DFT results

Task: estimate the rev-vdW-DF2//r²SCAN+rVV10 result for the reaction O-H* + InEt2(hmds) → O-InEt2* + SiMe3(NHSiMe3) (first ligand exchange; hmds = bis(trimethylsilyl)amido) on hydroxylated bixbyite In2O3(111) with 3.4×10¹⁴ cm⁻² bridging OH groups (1.78 nm² supercell) (remark: not checked against measurements).
Answer: adsorption energy before reaction (negative if bound) -1.58 eV, reaction energy (from the separated reactants to the separated products) -0.14 eV, reaction energy (from the separated reactants to the separated products, at the best site found) -1.26 eV, reaction energy (from the separated reactants to the adsorbed products, before desorption) -1.62 eV and desorption energy of the gaseous product 1.48 eV